Computed values

According to DFT (PBEsol), the (010) surface of IrRhPd2 in C2/m (4.1 Å film) has a work function of 4.84 eV. At the DFT (PBE) level, a 2D sheet of MoW2S5Se (remark: doubtful) shows an electron affinity of 4.14 eV.